With HSE06, we obtain for monoclinic thallium gallium oxide Tl<sub>3</sub>Ga<sub>5</sub>O<sub>12</sub> (space group Pc, monoclinic) a calculated least direct gap of 2.06 eV and a calculated band gap with spin-orbit coupling of 2.02 eV.